Simulation summary

* Y4CuPSe2 [#10]: DFT (r2SCAN) R(450 nm) 31 %, R(550 nm) 24 %, R(633 nm) 25 %, R(650 nm) 28 %
* La2Au3Al4Ge [#115]: DFT (r2SCAN) R(450 nm) 53 %, R(550 nm) 53 %, R(633 nm) 51 %, R(650 nm) 51 %
* MgZn2Al [#123]: DFT (r2SCAN) R(450 nm) 85 %, R(550 nm) 85 %, R(633 nm) 82 %, R(650 nm) 81 %
* Mg4RhAg2 [#166]: DFT (r2SCAN) R(450 nm) 64 %, R(550 nm) 67 %, R(633 nm) 68 %, R(650 nm) 67 %
* Zr3Cu4Zn4 [#12]: DFT (r2SCAN) R(450 nm) 47 %, R(550 nm) 51 %, R(633 nm) 54 %, R(650 nm) 54 %
* MgPd7Sb2 [#139]: DFT (r2SCAN) R(450 nm) 56 %, R(550 nm) 60 %, R(633 nm) 63 %, R(650 nm) 64 %
* Ag6Al5 [#2]: DFT (r2SCAN) R(450 nm) 69 %, R(550 nm) 75 %, R(633 nm) 76 %, R(650 nm) 76 %
* BaCeCuS4 [#11]: DFT (r2SCAN) R(450 nm) 21 %, R(550 nm) 26 %, R(633 nm) 32 %, R(650 nm) 32 %
* YAg3 [#223]: DFT (r2SCAN) R(450 nm) 58 %, R(550 nm) 65 %, R(633 nm) 64 %, R(650 nm) 64 %
* Sb4AsTe7 [#164]: r2SCAN+rVV10 R(450 nm) 80 %, R(550 nm) 76 %, R(633 nm) 73 %, R(650 nm) 73 %
* ZrRuPtIn [#119]: DFT (r2SCAN) R(450 nm) 54 %, R(550 nm) 53 %, R(633 nm) 52 %, R(650 nm) 52 %
* Mg4AlB10 [#191]: DFT (r2SCAN) R(450 nm) 35 %, R(550 nm) 40 %, R(633 nm) 49 %, R(650 nm) 51 %
* Zr4AlPN2 [#187]: DFT (r2SCAN) R(450 nm) 58 %, R(550 nm) 53 %, R(633 nm) 52 %, R(650 nm) 52 %
* CaLaY2Bi4 [P2/m]: r2SCAN+rVV10 R(450 nm) 32 %, R(550 nm) 34 %, R(633 nm) 33 %, R(650 nm) 33 %
* Sr2Rh4GaSn3 [#115]: DFT (r2SCAN) R(450 nm) 52 %, R(550 nm) 55 %, R(633 nm) 58 %, R(650 nm) 59 %
* Ba2Pd5Sn4 [#69]: DFT (r2SCAN) R(450 nm) 39 %, R(550 nm) 46 %, R(633 nm) 48 %, R(650 nm) 48 %
* SrScPt2 [#166]: DFT (r2SCAN) R(450 nm) 50 %, R(550 nm) 53 %, R(633 nm) 49 %, R(650 nm) 49 %
* YTi5 [#189]: DFT (r2SCAN) R(450 nm) 57 %, R(550 nm) 61 %, R(633 nm) 57 %, R(650 nm) 57 %
* BiSnSe3 [P21/m]: r2SCAN+rVV10 R(450 nm) 45 %, R(550 nm) 39 %, R(633 nm) 37 %, R(650 nm) 37 %
* ZrTiSbAs [P-6m2]: DFT (r2SCAN) R(450 nm) 47 %, R(550 nm) 49 %, R(633 nm) 48 %, R(650 nm) 48 %
* ZnGeAs2 [P-4m2]: DFT (r2SCAN) R(450 nm) 35 %, R(550 nm) 33 %, R(633 nm) 33 %, R(650 nm) 33 %
* CaSc4Ir5 [#123]: DFT (r2SCAN) R(450 nm) 33 %, R(550 nm) 56 %, R(633 nm) 68 %, R(650 nm) 70 %
* YRuP [#62]: DFT (r2SCAN) R(450 nm) 44 %, R(550 nm) 42 %, R(633 nm) 43 %, R(650 nm) 44 %
* Ca2Mg2Cu [Ibam]: DFT (r2SCAN) R(450 nm) 73 %, R(550 nm) 78 %, R(633 nm) 81 %, R(650 nm) 81 %
* NbV3Ga2C2 [#156]: DFT (r2SCAN) R(450 nm) 53 %, R(550 nm) 50 %, R(633 nm) 50 %, R(650 nm) 50 %
* Sc8Rh [#139]: DFT (r2SCAN) R(450 nm) 38 %, R(550 nm) 47 %, R(633 nm) 54 %, R(650 nm) 55 %
* La5Sn11 [#71]: DFT (r2SCAN) R(450 nm) 56 %, R(550 nm) 56 %, R(633 nm) 57 %, R(650 nm) 58 %
* La3Cu3Al8 [#71]: DFT (r2SCAN) R(450 nm) 62 %, R(550 nm) 59 %, R(633 nm) 59 %, R(650 nm) 60 %
* La5GeBi4 [#87]: r2SCAN+rVV10 R(450 nm) 36 %, R(550 nm) 32 %, R(633 nm) 34 %, R(650 nm) 34 %
* Sr2PdCuAs4 [#38]: DFT (r2SCAN) R(450 nm) 34 %, R(550 nm) 43 %, R(633 nm) 51 %, R(650 nm) 53 %
* BaPd [#194]: DFT (r2SCAN) R(450 nm) 35 %, R(550 nm) 40 %, R(633 nm) 43 %, R(650 nm) 43 %
* La2ZnSn2 [#12]: DFT (r2SCAN) R(450 nm) 48 %, R(550 nm) 51 %, R(633 nm) 50 %, R(650 nm) 51 %